Relaxed structures from a DFT study of a Ga vacancy near the interface of pseudomorphic Al0.5Ga0.5N on GaN(0001)

They can include metastable forms and reference structures, such as a clean host or a free molecule. Learned potentials proposed many of the starting structures, and made any amorphous part.

A periodic cell (Al40Ga119N160, charge +2, net moment 1 μB), relaxed in r2SCAN:
319
Lattice="12.7344 0 0 0 11.0283 0 0 0 25.6158" pbc="T T T"
N 0.007 1.841 0.735
N 3.185 1.839 0.691
N 6.372 1.841 0.735
N 9.554 1.838 0.688
N 1.595 4.596 0.691
N 4.782 4.598 0.738
N 7.962 4.595 0.689
N 11.151 4.597 0.734
N 0.004 7.353 0.689
N 3.189 7.356 0.737
N 6.369 7.354 0.689
N 9.559 7.354 0.733
N 1.598 10.112 0.736
N 4.776 10.111 0.689
N 7.965 10.112 0.733
N 11.147 10.11 0.689
Ga 4.774 0.918 1.338
Ga 7.969 0.924 1.349
Ga 11.144 0.918 1.34
Ga 3.183 3.675 1.339
Ga 6.378 3.681 1.35
Ga 9.553 3.675 1.337
Ga 1.591 6.432 1.339
Ga 7.96 6.433 1.335
Ga 0 9.188 1.341
Ga 6.365 9.192 1.337
Ga 9.562 9.195 1.348
Ga 1.6 0.924 1.353
Ga 0.011 3.68 1.352
Ga 4.785 6.44 1.351
Ga 11.155 6.437 1.351
Ga 3.192 9.197 1.354
N 1.603 0.926 3.318
N 4.78 0.924 3.307
N 7.97 0.927 3.312
N 11.154 0.923 3.309
N 0.016 3.68 3.317
N 3.193 3.681 3.311
N 6.382 3.682 3.317
N 9.565 3.681 3.305
N 1.601 6.435 3.309
N 4.787 6.443 3.318
N 7.969 6.439 3.303
N 11.16 6.438 3.315
N 0.011 9.192 3.31
N 3.193 9.198 3.321
N 6.372 9.199 3.305
N 9.564 9.197 3.309
Ga 0.011 1.843 3.941
Ga 3.193 1.843 3.935
Ga 6.375 1.839 3.928
Ga 9.564 1.843 3.931
Ga 1.603 4.601 3.935
Ga 4.788 4.602 3.922
Ga 7.978 4.603 3.925
Ga 11.159 4.599 3.935
Ga 0.015 7.357 3.941
Ga 3.188 7.359 3.932
Ga 6.383 7.364 3.926
Ga 9.566 7.358 3.926
Ga 1.599 10.117 3.94
Ga 4.785 10.119 3.938
Ga 7.97 10.115 3.926
Ga 11.155 10.114 3.935
N 0.018 1.847 5.918
N 6.374 1.842 5.906
N 9.567 1.845 5.898
N 3.195 1.853 5.911
N 1.614 4.599 5.911
N 4.799 4.609 5.906
N 7.987 4.606 5.896
N 11.173 4.599 5.907
N 0.027 7.354 5.913
N 3.192 7.361 5.911
N 6.388 7.371 5.897
N 9.574 7.359 5.893
N 1.605 10.126 5.914
N 4.784 10.129 5.911
N 7.974 10.118 5.894
N 11.161 10.113 5.901
Ga 1.609 0.933 6.545
Ga 4.777 0.936 6.539
Ga 7.976 0.925 6.515
Ga 11.156 0.921 6.521
Ga 0.026 3.683 6.543
Ga 3.205 3.687 6.5
Ga 6.401 3.683 6.487
Ga 9.58 3.681 6.517
Ga 1.608 6.427 6.543
Ga 7.984 6.448 6.51
Ga 11.162 6.439 6.524
Ga 4.797 6.459 6.489
Ga 0.016 9.195 6.53
Ga 3.194 9.204 6.526
Ga 6.381 9.212 6.518
Ga 9.566 9.197 6.517
N 7.965 0.934 8.484
N 11.154 0.917 8.485
N 1.626 0.951 8.536
N 4.755 0.961 8.53
N 0.059 3.683 8.533
N 3.25 3.711 8.505
N 6.415 3.689 8.485
N 9.59 3.683 8.483
N 1.624 6.397 8.533
N 11.17 6.437 8.491
N 4.808 6.468 8.488
N 7.983 6.452 8.474
N 0.025 9.187 8.498
N 3.195 9.199 8.497
N 6.37 9.224 8.485
N 9.561 9.199 8.483
Ga 4.843 4.634 8.968
Ga 6.379 1.845 9.101
Ga 9.566 1.843 9.107
Ga 12.731 1.832 9.127
Ga 8.014 4.621 9.091
Ga 11.18 4.601 9.118
Ga 0.029 7.344 9.122
Ga 3.197 7.365 9.106
Ga 6.411 7.391 9.093
Ga 9.579 7.363 9.108
Ga 1.605 10.122 9.121
Ga 4.777 10.137 9.117
Ga 7.974 10.124 9.107
Ga 11.158 10.105 9.112
Ga 3.187 1.914 9.168
Ga 1.666 4.561 9.169
N 7.999 4.625 11.049
N 9.54 1.84 11.066
N 12.683 1.801 11.081
N 6.331 1.89 11.062
N 11.193 4.584 11.079
N 0.075 7.285 11.082
N 3.216 7.324 11.068
N 6.401 7.397 11.051
N 9.579 7.35 11.069
N 1.604 10.128 11.083
N 7.954 10.127 11.069
N 11.156 10.077 11.07
N 4.743 10.197 11.079
N 3.062 2.129 11.24
N 1.797 4.345 11.242
Ga 1.522 0.932 11.744
Ga 7.952 0.932 11.704
Ga 11.106 0.881 11.722
Ga 4.741 1.021 11.745
Ga 12.731 3.6 11.744
Ga 6.457 3.691 11.689
Ga 9.585 3.669 11.716
Ga 1.669 6.365 11.748
Ga 11.17 6.425 11.711
Ga 4.832 6.514 11.692
Ga 7.988 6.459 11.711
Ga 0.015 9.159 11.718
Ga 3.185 9.209 11.713
Ga 9.552 9.187 11.704
Ga 6.354 9.251 11.716
N 3.022 3.579 11.785
N 3.031 3.585 13.374
N 7.959 0.935 13.645
N 6.364 3.693 13.606
N 4.791 6.427 13.608
N 9.561 9.199 13.65
N 1.567 0.896 13.668
N 4.716 0.898 13.674
N 11.075 0.879 13.679
N 9.489 3.648 13.669
N 12.708 3.66 13.669
N 1.552 6.391 13.677
N 7.916 6.412 13.663
N 11.16 6.437 13.655
N 12.685 9.146 13.674
N 3.2 9.19 13.651
N 6.313 9.167 13.667
Al 3.129 1.786 14.21
Al 1.522 4.572 14.211
Ga 4.726 4.568 14.175
Ga 6.346 1.827 14.276
Al 9.524 1.827 14.268
Ga 12.686 1.808 14.302
Al 7.942 4.6 14.256
Ga 11.104 4.588 14.29
Ga 3.166 7.341 14.278
Al 6.365 7.346 14.255
Ga 9.543 7.348 14.281
Al 12.714 7.335 14.267
Ga 1.565 10.074 14.29
Al 4.757 10.097 14.265
Ga 7.945 10.102 14.279
Al 11.122 10.089 14.268
N 3.124 1.825 16.098
N 1.552 4.548 16.099
N 4.76 4.587 16.138
N 7.899 4.566 16.137
N 6.312 7.32 16.136
N 4.723 10.085 16.147
N 0.003 1.838 16.238
N 6.375 1.85 16.213
N 9.496 1.809 16.153
N 11.15 4.601 16.232
N 12.689 7.316 16.152
N 3.2 7.356 16.214
N 9.563 7.358 16.227
N 1.607 10.111 16.231
N 7.969 10.117 16.226
N 11.094 10.074 16.155
Al 1.577 0.911 16.793
Ga 4.741 0.912 16.791
Al 7.944 0.913 16.803
Ga 11.109 0.897 16.817
Ga 3.152 3.657 16.795
Al 6.343 3.672 16.777
Ga 9.519 3.659 16.81
Al 12.721 3.664 16.793
Ga 1.57 6.406 16.793
Al 4.761 6.416 16.777
Ga 7.933 6.42 16.804
Al 11.13 6.425 16.807
Al 3.174 9.182 16.803
Ga 6.34 9.176 16.805
Al 9.538 9.182 16.806
Ga 12.71 9.17 16.815
N 1.619 0.932 18.679
N 4.725 0.895 18.743
N 7.976 0.933 18.688
N 3.138 3.649 18.741
N 0.026 3.691 18.68
N 6.38 3.693 18.666
N 1.549 6.4 18.744
N 4.798 6.435 18.666
N 11.165 6.446 18.692
N 3.207 9.198 18.687
N 9.571 9.203 18.692
N 11.095 0.892 18.764
N 9.502 3.65 18.758
N 7.912 6.407 18.753
N 6.32 9.162 18.754
N 12.691 9.162 18.762
Al 3.166 1.828 19.334
Ga 6.357 1.839 19.331
Al 9.531 1.828 19.338
Ga 12.732 1.835 19.334
Al 1.575 4.583 19.334
Ga 4.768 4.591 19.336
Al 7.936 4.585 19.33
Ga 11.138 4.592 19.336
Ga 3.181 7.343 19.331
Al 6.347 7.338 19.329
Ga 9.545 7.349 19.34
Al 12.72 7.339 19.335
Ga 1.589 10.106 19.337
Al 4.758 10.1 19.331
Ga 7.952 10.106 19.339
Al 11.125 10.097 19.341
N 3.141 1.814 21.221
N 9.507 1.813 21.226
N 1.551 4.568 21.221
N 7.912 4.569 21.22
N 6.321 7.325 21.219
N 12.695 7.325 21.223
N 4.732 10.086 21.22
N 11.1 10.082 21.228
N 0.025 1.851 21.291
N 6.388 1.853 21.288
N 4.798 4.608 21.29
N 11.167 4.607 21.293
N 3.209 7.363 21.288
N 9.573 7.364 21.296
N 1.617 10.123 21.293
N 7.981 10.122 21.295
Al 1.59 0.917 21.869
Ga 4.759 0.91 21.868
Al 7.955 0.918 21.868
Ga 11.127 0.909 21.868
Ga 3.167 3.666 21.87
Al 6.364 3.674 21.869
Ga 9.533 3.667 21.867
Al 12.733 3.673 21.869
Ga 1.578 6.422 21.869
Al 4.773 6.431 21.869
Ga 7.941 6.423 21.867
Al 11.142 6.43 21.868
Al 3.182 9.188 21.866
Ga 6.35 9.18 21.866
Al 9.548 9.188 21.871
Ga 12.72 9.179 21.869
N 1.627 0.938 23.764
N 4.739 0.898 23.826
N 7.992 0.939 23.763
N 11.107 0.898 23.827
N 0.035 3.695 23.764
N 3.148 3.654 23.828
N 6.4 3.695 23.764
N 9.515 3.655 23.826
N 1.557 6.411 23.827
N 7.922 6.411 23.826
N 4.809 6.452 23.764
N 11.178 6.452 23.763
N 3.218 9.208 23.762
N 6.33 9.168 23.826
N 9.585 9.21 23.765
N 12.7 9.168 23.827
Ga 0.004 1.839 24.394
Al 3.179 1.835 24.403
Ga 6.37 1.84 24.394
Al 9.547 1.835 24.401
Al 1.588 4.592 24.403
Ga 4.779 4.597 24.396
Al 7.955 4.592 24.401
Ga 11.147 4.596 24.393
Al 6.363 7.349 24.401
Al 12.731 7.349 24.402
Ga 3.187 7.354 24.395
Ga 9.556 7.353 24.392
Ga 1.596 10.11 24.394
Al 4.771 10.106 24.401
Ga 7.962 10.111 24.392
Al 11.14 10.106 24.402

A periodic cell (Al40Ga119N160, charge +1, net moment 2 μB), relaxed in r2SCAN:
319
Lattice="12.7344 0 0 0 11.0283 0 0 0 25.6158" pbc="T T T"
N 0.002 1.84 0.726
N 3.182 1.838 0.681
N 6.369 1.84 0.726
N 9.55 1.838 0.681
N 1.59 4.595 0.681
N 4.777 4.597 0.726
N 7.958 4.595 0.681
N 11.144 4.597 0.726
N 3.186 7.354 0.726
N 6.366 7.352 0.681
N 9.553 7.354 0.727
N 12.733 7.352 0.681
N 1.593 10.111 0.726
N 4.774 10.109 0.681
N 7.961 10.111 0.727
N 11.141 10.109 0.682
Ga 1.599 0.923 1.344
Ga 4.772 0.917 1.331
Ga 7.966 0.923 1.345
Ga 11.139 0.916 1.333
Ga 0.007 3.68 1.344
Ga 3.18 3.674 1.331
Ga 6.374 3.68 1.344
Ga 9.547 3.674 1.333
Ga 1.588 6.431 1.332
Ga 4.782 6.437 1.344
Ga 7.955 6.431 1.333
Ga 11.149 6.437 1.345
Ga 3.191 9.194 1.343
Ga 6.364 9.188 1.333
Ga 9.558 9.194 1.346
Ga 12.73 9.188 1.333
N 1.592 0.921 3.3
N 4.772 0.919 3.293
N 7.96 0.921 3.301
N 11.139 0.919 3.294
N 0 3.679 3.3
N 3.18 3.677 3.293
N 6.368 3.679 3.3
N 9.548 3.676 3.294
N 1.588 6.434 3.293
N 4.776 6.437 3.3
N 7.956 6.434 3.294
N 11.143 6.436 3.302
N 3.184 9.194 3.3
N 6.364 9.191 3.294
N 9.551 9.192 3.303
N 12.731 9.191 3.294
Ga 3.181 1.84 3.932
Ga 6.364 1.839 3.929
Ga 9.548 1.84 3.936
Ga 12.729 1.839 3.929
Ga 1.589 4.598 3.933
Ga 4.772 4.597 3.929
Ga 7.957 4.598 3.935
Ga 11.138 4.596 3.932
Ga 3.179 7.355 3.929
Ga 6.366 7.355 3.935
Ga 9.546 7.353 3.934
Ga 12.731 7.355 3.935
Ga 1.587 10.11 3.931
Ga 4.773 10.111 3.934
Ga 7.955 10.11 3.933
Ga 11.14 10.111 3.936
N 3.183 1.839 5.886
N 6.368 1.838 5.883
N 9.55 1.84 5.89
N 12.732 1.839 5.883
N 1.591 4.598 5.886
N 4.775 4.597 5.884
N 7.96 4.597 5.888
N 11.141 4.597 5.887
N 3.182 7.357 5.883
N 6.368 7.355 5.888
N 9.55 7.352 5.89
N 12.733 7.354 5.889
N 1.59 10.11 5.886
N 4.775 10.11 5.888
N 7.958 10.11 5.888
N 11.142 10.11 5.891
Ga 1.591 0.92 6.524
Ga 4.779 0.92 6.524
Ga 7.96 0.919 6.529
Ga 11.144 0.92 6.529
Ga 0 3.676 6.525
Ga 3.185 3.678 6.517
Ga 6.37 3.675 6.523
Ga 9.553 3.677 6.53
Ga 1.594 6.437 6.525
Ga 4.775 6.437 6.523
Ga 7.96 6.434 6.531
Ga 11.144 6.433 6.531
Ga 0.002 9.191 6.531
Ga 3.184 9.193 6.53
Ga 6.368 9.192 6.53
Ga 9.551 9.19 6.53
N 1.587 0.924 8.474
N 4.777 0.924 8.472
N 7.957 0.919 8.482
N 11.14 0.919 8.48
N 3.182 3.679 8.473
N 6.366 3.674 8.472
N 9.55 3.677 8.481
N 12.733 3.674 8.475
N 1.594 6.438 8.473
N 4.769 6.439 8.473
N 7.955 6.433 8.482
N 11.143 6.433 8.485
N 0 9.192 8.482
N 3.181 9.197 8.484
N 6.364 9.192 8.481
N 9.549 9.189 8.483
Ga 6.364 1.839 9.121
Ga 9.549 1.839 9.121
Ga 12.73 1.839 9.122
Ga 3.182 1.852 9.109
Ga 1.599 4.593 9.113
Ga 4.764 4.593 9.105
Ga 7.954 4.594 9.122
Ga 11.143 4.593 9.126
Ga 9.547 7.35 9.126
Ga 0.002 7.352 9.124
Ga 3.179 7.357 9.122
Ga 6.361 7.353 9.122
Ga 1.587 10.117 9.126
Ga 4.774 10.118 9.123
Ga 7.955 10.108 9.124
Ga 11.141 10.109 9.121
N 3.186 1.664 11.016
N 1.442 4.687 11.018
N 4.934 4.691 11.012
N 6.374 1.832 11.076
N 9.551 1.837 11.072
N 12.72 1.833 11.077
N 7.965 4.593 11.073
N 11.133 4.59 11.079
N 9.546 7.347 11.079
N 3.179 7.368 11.077
N 6.369 7.361 11.073
N 12.732 7.36 11.074
N 1.579 10.109 11.08
N 4.783 10.113 11.074
N 7.958 10.107 11.077
N 11.139 10.109 11.072
Ga 1.571 0.929 11.727
Ga 4.795 0.928 11.739
Ga 7.966 0.916 11.713
Ga 11.134 0.914 11.724
Ga 6.375 3.655 11.727
Ga 9.549 3.67 11.725
Ga 12.732 3.658 11.727
Ga 1.604 6.45 11.737
Ga 7.953 6.429 11.721
Ga 11.146 6.43 11.711
Ga 4.759 6.457 11.727
Ga 3.183 9.207 11.712
Ga 6.369 9.193 11.726
Ga 9.551 9.186 11.712
Ga 12.726 9.192 11.725
N 1.614 0.933 13.667
N 4.752 0.895 13.69
N 7.99 0.937 13.663
N 11.109 0.901 13.687
N 0.021 3.692 13.667
N 6.404 3.691 13.666
N 9.517 3.657 13.686
N 1.556 6.428 13.689
N 7.926 6.414 13.684
N 4.805 6.462 13.666
N 11.171 6.451 13.661
N 3.213 9.212 13.663
N 6.338 9.173 13.686
N 9.58 9.208 13.661
N 12.698 9.175 13.686
N 3.151 3.66 13.871
Al 3.183 1.817 14.261
Ga 6.369 1.838 14.291
Al 9.549 1.838 14.273
Ga 12.732 1.839 14.291
Al 1.571 4.609 14.26
Ga 4.784 4.603 14.265
Al 7.96 4.596 14.272
Ga 11.137 4.597 14.285
Ga 3.182 7.357 14.29
Al 6.369 7.355 14.272
Ga 9.55 7.353 14.282
Al 12.728 7.357 14.272
Ga 1.589 10.107 14.285
Al 4.777 10.106 14.273
Ga 7.96 10.111 14.285
Al 11.139 10.111 14.272
N 3.149 1.808 16.166
N 9.516 1.819 16.166
N 0.026 1.855 16.244
N 6.397 1.855 16.244
N 1.547 4.583 16.166
N 4.811 4.617 16.239
N 7.926 4.577 16.165
N 11.168 4.613 16.24
N 6.335 7.335 16.165
N 12.697 7.335 16.165
N 3.211 7.372 16.243
N 9.578 7.37 16.239
N 1.618 10.125 16.241
N 4.742 10.088 16.166
N 7.988 10.127 16.241
N 11.107 10.091 16.165
Al 1.592 0.92 16.807
Ga 4.768 0.913 16.812
Al 7.963 0.922 16.808
Ga 11.131 0.914 16.812
Al -0.001 3.679 16.807
Ga 3.174 3.672 16.791
Al 6.371 3.68 16.805
Ga 9.54 3.672 16.812
Ga 1.58 6.432 16.811
Al 4.779 6.438 16.805
Ga 7.95 6.429 16.81
Al 11.144 6.437 16.806
Al 3.186 9.194 16.808
Ga 6.359 9.186 16.812
Al 9.553 9.193 16.806
Ga 12.723 9.186 16.812
N 1.624 0.939 18.7
N 7.993 0.939 18.701
N 0.032 3.697 18.7
N 6.401 3.697 18.699
N 4.809 6.455 18.699
N 11.176 6.454 18.7
N 3.217 9.212 18.701
N 9.584 9.211 18.7
N 4.743 0.901 18.77
N 11.108 0.901 18.771
N 3.15 3.658 18.759
N 9.517 3.658 18.77
N 1.558 6.416 18.77
N 7.926 6.415 18.769
N 6.334 9.172 18.77
N 12.7 9.172 18.77
Ga 0.006 1.843 19.337
Al 3.178 1.838 19.332
Ga 6.374 1.843 19.337
Al 9.545 1.836 19.337
Al 1.587 4.592 19.332
Ga 4.779 4.599 19.332
Al 7.953 4.593 19.336
Ga 11.148 4.6 19.337
Al 6.362 7.35 19.336
Ga 3.19 7.357 19.336
Ga 9.557 7.357 19.337
Al 12.728 7.35 19.337
Ga 1.598 10.114 19.337
Al 4.77 10.107 19.337
Ga 7.965 10.114 19.338
Al 11.136 10.107 19.337
N 3.147 1.819 21.227
N 9.514 1.818 21.231
N 1.556 4.575 21.227
N 7.923 4.575 21.23
N 6.331 7.332 21.23
N 12.698 7.332 21.23
N 4.739 10.089 21.23
N 11.106 10.089 21.23
N 0.03 1.857 21.3
N 6.398 1.857 21.3
N 4.805 4.614 21.297
N 11.173 4.614 21.3
N 3.214 7.371 21.3
N 9.581 7.371 21.3
N 1.622 10.128 21.3
N 7.989 10.128 21.301
Al 1.596 0.923 21.863
Ga 4.765 0.915 21.862
Al 7.962 0.922 21.865
Ga 11.133 0.915 21.863
Al 0.004 3.68 21.863
Ga 3.174 3.672 21.861
Al 6.37 3.68 21.863
Ga 9.541 3.672 21.863
Ga 1.582 6.428 21.861
Al 4.779 6.436 21.863
Ga 7.949 6.429 21.863
Al 11.146 6.436 21.865
Al 3.187 9.193 21.864
Ga 6.358 9.186 21.863
Al 9.554 9.193 21.865
Ga 12.725 9.186 21.863
N 1.627 0.941 23.762
N 4.74 0.9 23.825
N 7.994 0.941 23.763
N 11.107 0.9 23.826
N 0.035 3.698 23.762
N 3.148 3.657 23.825
N 6.402 3.698 23.762
N 9.516 3.657 23.826
N 1.557 6.414 23.825
N 7.924 6.414 23.826
N 4.81 6.455 23.762
N 11.177 6.455 23.763
N 3.219 9.212 23.763
N 6.332 9.171 23.826
N 9.586 9.212 23.763
N 12.699 9.171 23.826
Ga 0.004 1.841 24.384
Al 3.18 1.838 24.393
Ga 6.371 1.841 24.384
Al 9.547 1.837 24.394
Al 1.589 4.595 24.393
Ga 4.779 4.598 24.384
Al 7.956 4.595 24.393
Ga 11.146 4.598 24.384
Ga 3.187 7.355 24.384
Al 6.364 7.352 24.393
Ga 9.555 7.356 24.385
Al 12.731 7.352 24.393
Ga 1.595 10.113 24.384
Al 4.772 10.109 24.393
Ga 7.963 10.113 24.385
Al 11.139 10.108 24.394

A periodic cell (Al40Ga119N160, charge -1, net moment 2 μB), relaxed in r2SCAN:
319
Lattice="12.7344 0 0 0 11.0283 0 0 0 25.6158" pbc="T T T"
N 0.001 1.84 0.724
N 3.182 1.838 0.677
N 6.369 1.84 0.723
N 9.549 1.838 0.68
N 1.59 4.595 0.677
N 4.777 4.597 0.722
N 7.958 4.596 0.678
N 11.144 4.598 0.725
N 3.185 7.354 0.723
N 6.366 7.353 0.678
N 9.553 7.355 0.726
N 12.732 7.352 0.679
N 1.593 10.112 0.724
N 4.774 10.109 0.678
N 7.961 10.111 0.725
N 11.14 10.109 0.681
Ga 1.597 0.923 1.347
Ga 4.77 0.917 1.335
Ga 7.965 0.923 1.349
Ga 11.137 0.917 1.337
Ga 0.005 3.681 1.348
Ga 3.179 3.674 1.334
Ga 6.373 3.681 1.347
Ga 9.545 3.674 1.337
Ga 1.587 6.431 1.335
Ga 4.781 6.438 1.347
Ga 7.954 6.431 1.337
Ga 11.148 6.438 1.35
Ga 3.189 9.195 1.346
Ga 6.362 9.188 1.336
Ga 12.729 9.188 1.337
Ga 9.556 9.194 1.351
N 1.594 0.922 3.3
N 4.775 0.919 3.291
N 7.963 0.921 3.301
N 11.141 0.919 3.295
N 0.002 3.679 3.3
N 3.183 3.677 3.291
N 6.371 3.679 3.298
N 9.55 3.676 3.294
N 1.59 6.435 3.292
N 4.779 6.438 3.298
N 7.959 6.434 3.293
N 11.145 6.436 3.302
N 3.186 9.195 3.298
N 6.367 9.191 3.293
N 9.553 9.192 3.304
N 12.733 9.191 3.295
Ga -0.001 1.839 3.931
Ga 3.186 1.841 3.934
Ga 6.368 1.839 3.93
Ga 9.553 1.841 3.939
Ga 1.594 4.598 3.934
Ga 4.777 4.598 3.929
Ga 7.962 4.598 3.937
Ga 11.142 4.597 3.934
Ga 0.001 7.355 3.937
Ga 3.184 7.355 3.93
Ga 6.37 7.355 3.937
Ga 9.55 7.353 3.938
Ga 1.592 10.11 3.933
Ga 4.777 10.111 3.936
Ga 7.959 10.111 3.936
Ga 11.144 10.111 3.94
N -0.001 1.839 5.884
N 3.186 1.84 5.886
N 6.371 1.839 5.88
N 9.553 1.841 5.892
N 1.593 4.599 5.886
N 4.779 4.599 5.88
N 7.963 4.599 5.887
N 11.143 4.598 5.888
N 0 7.356 5.89
N 3.185 7.359 5.881
N 6.372 7.356 5.887
N 9.552 7.353 5.893
N 1.593 10.111 5.888
N 4.778 10.11 5.888
N 7.961 10.111 5.891
N 11.144 10.111 5.894
Ga 1.592 0.921 6.523
Ga 4.781 0.921 6.522
Ga 7.959 0.921 6.531
Ga 11.144 0.922 6.532
Ga 0.001 3.677 6.524
Ga 3.19 3.682 6.52
Ga 6.37 3.677 6.526
Ga 9.552 3.68 6.533
Ga 1.596 6.44 6.523
Ga 4.776 6.438 6.526
Ga 7.958 6.434 6.535
Ga 11.144 6.434 6.534
Ga 0.003 9.193 6.533
Ga 3.186 9.193 6.532
Ga 6.369 9.191 6.533
Ga 9.551 9.191 6.533
N 1.59 0.924 8.474
N 4.783 0.924 8.469
N 7.962 0.92 8.485
N 11.145 0.92 8.485
N 0.002 3.675 8.474
N 3.192 3.684 8.468
N 6.374 3.672 8.465
N 9.555 3.679 8.484
N 1.598 6.442 8.47
N 4.772 6.446 8.466
N 7.958 6.434 8.486
N 11.147 6.434 8.489
N 0.004 9.193 8.486
N 3.185 9.2 8.487
N 6.368 9.194 8.484
N 9.552 9.19 8.488
Ga 0.004 1.842 9.123
Ga 6.368 1.846 9.123
Ga 9.553 1.842 9.122
Ga 3.191 1.861 9.095
Ga 1.612 4.595 9.098
Ga 7.953 4.593 9.13
Ga 11.149 4.592 9.128
Ga 9.549 7.349 9.128
Ga 0.01 7.352 9.126
Ga 3.189 7.355 9.124
Ga 6.36 7.351 9.131
Ga 1.595 10.118 9.128
Ga 4.779 10.121 9.125
Ga 7.958 10.11 9.127
Ga 11.146 10.11 9.123
Ga 4.783 4.603 9.152
N 3.186 1.63 10.998
N 1.416 4.702 10.999
N 4.884 4.662 11.017
N 6.377 1.839 11.078
N 9.558 1.839 11.076
N 12.726 1.833 11.082
N 7.979 4.591 11.079
N 11.142 4.59 11.085
N 9.552 7.349 11.083
N 0.004 7.36 11.079
N 3.186 7.367 11.079
N 6.375 7.375 11.079
N 1.585 10.108 11.086
N 4.786 10.118 11.079
N 7.963 10.115 11.083
N 11.144 10.11 11.077
Ga 1.571 0.926 11.74
Ga 4.804 0.935 11.747
Ga 7.963 0.927 11.713
Ga 11.136 0.916 11.725
Ga 0.001 3.656 11.739
Ga 6.328 3.691 11.706
Ga 9.547 3.675 11.726
Ga 4.768 6.399 11.705
Ga 7.947 6.426 11.714
Ga 11.149 6.431 11.711
Ga 1.618 6.45 11.744
Ga 3.192 9.2 11.713
Ga 6.371 9.192 11.725
Ga 9.551 9.188 11.711
Ga 12.731 9.19 11.726
N 1.615 0.93 13.677
N 4.747 0.898 13.698
N 7.99 0.938 13.667
N 11.109 0.9 13.692
N 0.022 3.692 13.677
N 6.399 3.693 13.663
N 9.518 3.657 13.692
N 1.558 6.42 13.696
N 7.926 6.415 13.685
N 4.806 6.454 13.663
N 11.172 6.45 13.666
N 3.214 9.21 13.667
N 6.337 9.174 13.692
N 9.581 9.208 13.665
N 12.699 9.171 13.691
N 3.131 3.645 13.875
Ga 4.728 4.569 14.234
Ga 0.004 1.841 14.292
Ga 6.362 1.85 14.281
Al 9.548 1.839 14.27
Al 3.18 1.867 14.269
Al 1.615 4.578 14.267
Al 7.947 4.592 14.263
Ga 11.141 4.594 14.284
Al 0 7.349 14.271
Ga 3.19 7.345 14.28
Al 6.359 7.345 14.262
Ga 9.547 7.35 14.276
Ga 1.594 10.108 14.285
Al 4.774 10.111 14.271
Ga 7.957 10.112 14.28
Al 11.14 10.109 14.27
N 3.147 1.782 16.19
N 9.515 1.818 16.168
N 6.395 1.853 16.245
N 1.525 4.592 16.189
N 4.817 4.62 16.247
N 7.925 4.575 16.164
N 11.162 4.612 16.246
N 6.335 7.334 16.164
N 12.692 7.336 16.168
N 3.21 7.369 16.244
N 9.577 7.369 16.24
N 1.615 10.118 16.247
N 4.743 10.083 16.169
N 7.987 10.127 16.242
N 11.105 10.091 16.167
N 0.025 1.853 16.252
Ga 3.171 3.67 16.742
Al 1.594 0.914 16.81
Ga 4.764 0.909 16.809
Al 7.958 0.922 16.802
Ga 11.131 0.914 16.809
Al 6.362 3.683 16.796
Ga 9.535 3.672 16.806
Al 12.731 3.682 16.81
Ga 1.578 6.428 16.809
Al 4.779 6.427 16.796
Ga 7.946 6.426 16.802
Al 11.142 6.435 16.803
Al 3.186 9.188 16.803
Ga 6.357 9.181 16.804
Al 9.551 9.192 16.802
Ga 12.721 9.183 16.808
N 1.618 0.934 18.707
N 7.992 0.937 18.7
N 0.025 3.693 18.707
N 3.147 3.656 18.748
N 6.402 3.694 18.699
N 4.808 6.457 18.699
N 11.174 6.453 18.7
N 3.216 9.211 18.701
N 9.583 9.209 18.699
N 4.745 0.897 18.775
N 11.105 0.898 18.772
N 9.514 3.656 18.77
N 1.556 6.419 18.775
N 7.924 6.413 18.767
N 6.334 9.17 18.769
N 12.697 9.171 18.772
Ga 0.003 1.841 19.336
Al 3.177 1.84 19.32
Ga 6.372 1.843 19.332
Al 9.543 1.835 19.334
Al 1.589 4.589 19.32
Ga 4.772 4.595 19.315
Al 7.95 4.591 19.332
Ga 11.145 4.598 19.335
Al 6.359 7.348 19.331
Al 12.727 7.349 19.335
Ga 3.189 7.356 19.332
Ga 9.554 7.355 19.333
Ga 1.596 10.111 19.336
Al 4.769 10.106 19.334
Ga 7.963 10.113 19.333
Al 11.134 10.105 19.335
N 3.146 1.818 21.221
N 9.513 1.817 21.229
N 1.554 4.574 21.221
N 7.922 4.575 21.228
N 6.331 7.331 21.227
N 12.695 7.332 21.23
N 4.738 10.087 21.229
N 11.104 10.088 21.229
N 0.028 1.855 21.301
N 6.398 1.856 21.299
N 4.804 4.613 21.29
N 11.17 4.614 21.3
N 3.213 7.37 21.299
N 9.58 7.371 21.298
N 1.621 10.126 21.301
N 7.989 10.127 21.298
Al 1.596 0.922 21.861
Ga 4.763 0.915 21.858
Al 7.961 0.922 21.865
Ga 11.132 0.914 21.864
Al 0.004 3.679 21.861
Ga 3.174 3.671 21.855
Al 6.367 3.679 21.86
Ga 9.539 3.671 21.863
Ga 1.582 6.426 21.858
Al 4.778 6.433 21.86
Ga 7.948 6.428 21.862
Al 11.144 6.436 21.866
Al 3.186 9.191 21.865
Ga 6.357 9.184 21.862
Al 9.553 9.193 21.865
Ga 12.723 9.185 21.864
N 1.627 0.941 23.759
N 4.74 0.9 23.821
N 7.994 0.94 23.761
N 11.107 0.899 23.825
N 0.035 3.698 23.759
N 3.148 3.657 23.819
N 6.402 3.698 23.758
N 9.515 3.656 23.824
N 1.556 6.413 23.821
N 7.924 6.414 23.823
N 4.811 6.454 23.758
N 11.177 6.455 23.761
N 3.219 9.212 23.761
N 6.332 9.171 23.823
N 9.586 9.211 23.761
N 12.698 9.171 23.825
Ga 0.005 1.842 24.387
Al 3.18 1.838 24.394
Ga 6.371 1.842 24.387
Al 9.547 1.837 24.398
Al 1.589 4.594 24.395
Ga 4.779 4.598 24.386
Al 7.955 4.594 24.396
Ga 11.147 4.598 24.389
Ga 3.188 7.355 24.386
Al 6.363 7.351 24.396
Ga 9.555 7.356 24.39
Al 12.731 7.351 24.397
Ga 1.596 10.113 24.388
Al 4.772 10.109 24.395
Ga 7.963 10.113 24.39
Al 11.139 10.108 24.398
